Calculated properties

## CsKPdH6 (space group F-43m)
PET-MAD-S 1.6 (machine-learned potential) results
volume per atom: 17.9 Å^3/atom

## TiO (space group P-62m), In substituting for Ti (6-fold site), 1 in 18
r2SCAN+SOC results
ΔE_sub: 5.37 eV

## ScZrGe (space group P4/nmm)
DFT (LDA) results
electronic density of states near the Fermi level (within about 0.2 eV): 0.783 states/eV per atom

## SnGe3S6SeTe (space group R3m)
DFT (r2SCAN) results
formation enthalpy: -0.22 eV/atom

## PtSi3As2 (space group No. 1), gold replacing platinum (Au_Pt) (site 2 of 2), substituted fraction x = 1/6
rev-vdW-DF2 results
remark: doubtful: it includes the strain energy of another functional's geometry
ΔE_sub: 2.01 eV

## Nb2TiC (space group No. 194), (10-10) surface plane, slab thickness = 10.6 Å
DFT (r2SCAN) results
electronic density of states near the Fermi level (within about 0.2 eV): 1.060 states/eV per atom

## Zn2Cd3MgS6 (space group No. 8)
DFT (LDA) results
remark: doubtful: it includes the strain energy of another functional's geometry
formation enthalpy: -0.93 eV/atom

## CoTe2 (space group No. 12)
DFT (LDA) results
electronic density of states near the Fermi level (within about 0.2 eV): 0.463 states/eV per atom

## LaAu2ZnAl2 (space group C2/m)
DFT (PBEsol) results
electronic density of states near the Fermi level (within about 0.4 eV): 0.490 states/eV per atom

## y-Y2Si2O7, lutetium replacing yttrium (Lu_Y), substituted fraction x = 1/8
DFT (r2SCAN) results
a-axis lattice constant: 5.035 Å
b: 8.048 Å
c-axis length: 7.332 Å
average bond length at the dopant site (7 nearest neighbors): 2.315 Å
relative change in mean atomic volume: -0.590 %

## Pb3CaO2Po2 (space group No. 74)
DFT (LDA) results
remark: doubtful: it includes the strain energy of another functional's geometry
alloy formation enthalpy from the P4/nmm parent compounds Pb2OPo and Ca2OPo: 74.40 meV per atom

## CuMn2As2O8 (space group No. 2), (001) surface plane, slab thickness = 6.2 Å
r2SCAN+rVV10 results
remark: doubtful: it includes the strain energy of another functional's geometry
surface energy: 0.55 J/m2

## LaBaO2I (space group No. 107)
DFT (r2SCAN) results
VRH shear modulus G: 18.35 GPa
isotropic Young's modulus in the Voigt–Reuss–Hill (VRH) scheme: 47.27 GPa
C11: 92.60 GPa
C12: 26.97 GPa
C13: 18.80 GPa
C33: 44.41 GPa

## TlCdCsCl6 (space group No. 149), (11-20) surface plane, slab thickness = 6.8 Å
r2SCAN+D3(BJ)-ATM results
conduction band minimum below the vacuum level: 5.17 eV

## Zr2SnMo3Se12 (space group P312)
rev-vdW-DF2 results
formation enthalpy: -0.63 eV/atom

## CuI, neutral iodine-on-copper antisite defect (I_Cu) in a sheet, supercell size: 36 atoms
HISS results
remark: doubtful: a label or description may not fit the structure that was computed
ionization energy: 6.01 eV

## Rb2SiF6 (space group No. 225), (110) surface plane, slab thickness = 11.9 Å
HSE06@PBE results
ionization energy: 9.86 eV

## V2TiMoS8 (space group Pmm2)
r2SCAN+D3(BJ) results
electronic density of states near the Fermi level (within about 0.4 eV): 0.376 states/eV per atom
spin polarisation in the vicinity of the Fermi level: 21.93 %
maximum local spin moment: 0.886 μB

## PdIrHfSc (space group No. 216), (110) surface plane, slab thickness = 9.2 Å
DFT (r2SCAN) results
mean NN distance: 2.713 Å
extent of the slab's atomic coordinates along the surface normal: 7.195 Å
min. internuclear distance: 2.604 Å

## ZrAgAl (space group P-62m), (10-10) surface, 5.9 Å film
optPBE-vdW results
electronic density of states near the Fermi level (within about 0.2 eV): 1.228 states/eV per atom

## Ti4CoAl3 (space group Cm), (010) surface, 7.5 Å film
HISS results
remark: doubtful: it includes the strain energy of another functional's geometry
surface energy: 2.06 J/m2

## Ti4TaNb3C8 (space group C2/m), neutral Nb vacancy (site 1 of 2), 48-atom cell
r2SCAN+D3(BJ)-ATM results
electronic density of states near the Fermi level (within about 0.4 eV): 0.229 states/eV per atom

## TiSi2 (space group P3212), Ni substituting for Si, 1 in 18
HSE03 results
electronic density of states near the Fermi level (within about 0.4 eV): 0.432 states/eV per atom

## Au4NiY5 (space group No. 123), (110) surface plane, slab thickness = 9.9 Å
DFT (r2SCAN) results
electronic density of states near the Fermi level (within about 0.2 eV): 0.808 states/eV per atom